First-principles data

adsorbed Mo monomer on Cu(111) with a quarter monolayer of Mo alloyed into the top layer by GGA-PBEsol (remark: functionals disagree on its spin; the added element's arrangement is assumed) → nearest-neighbor Cu distance at the saddle point of the minimum-barrier hop 2.28 Å, height h at the TS of the most favorable hop, above the top atom of the clean surface 1.42 Å, q_Bader at the saddle point of the easiest hop 0.22 e, abs(μ_spin) on the adatom (Hirshfeld, easiest-hop saddle) 0.09 Bohr magnetons